{"formula": "D022-TiNi3", "case": "(100) facet, film thickness 5.3 Å", "xc": "AM05", "work function [eV]": 3.89}
{"formula": "NpOI", "sg": "P4/nmm, no. 129", "case": "2D slab, number of layers: 1", "xc": "LDA+U", "electron affinity [eV]": 3.55}
{"formula": "CoTeMoO6", "sg": "P2_12_12, no. 18", "case": "2D slab, number of layers: 1", "xc": "r2SCAN+rVV10", "remark": "not the ground state", "formation energy [eV/atom]": -1.55}
{"formula": "Hf3Ni4As4", "sg": "Fmm2, no. 42", "xc": "r²SCAN", "lattice constant a [Å]": 8.139, "lattice constant b [Å]": 8.139, "lattice constant c [Å]": 11.38}
{"formula": "KNa2CrO4", "sg": "I-42m, no. 121", "case": "(100) facet, film thickness 14.4 Å", "xc": "HSE06", "calculated band gap [eV]": 2.13}
{"formula": "Hf3Ru4Al", "sg": "R-3m, no. 166", "case": "W(Hf) defect (14-fold site), substituted fraction x = 1/12", "xc": "OFR2", "remark": "doubtful: it includes the strain energy of another functional's geometry", "substitution energy [eV]": 1.27}
{"formula": "TaRuPt2", "sg": "P4/mmm, no. 123", "case": "W(Ta) defect, substituted fraction x = 1/8", "xc": "vdW-DF3-opt1", "remark": "doubtful: it includes the strain energy of another functional's geometry", "substitution energy [eV]": 1.77}
{"formula": "Sc4As3Se", "sg": "Pm-3m, no. 221", "xc": "r²SCAN", "lattice constant a [Å]": 5.474}